First-principles data

## gaseous GaMePh, name: methyl(phenyl)gallium
binary-encounter-Bethe (BEB) theory on Hartree-Fock orbitals with an ωB97M-V threshold results
remark: not checked against measurements
⟨σ_ion v⟩ for Maxwellian electrons at kT_e = 2 eV: 1e-15 m³/s
⟨σ_ion v⟩ for Maxwellian electrons at kT_e = 3 eV: 5.9e-15 m³/s
⟨σ_ion v⟩ for Maxwellian electrons at kT_e = 5 eV: 3.1e-14 m³/s
⟨σ_ion v⟩ for Maxwellian electrons at kT_e = 10 eV: 1.4e-13 m³/s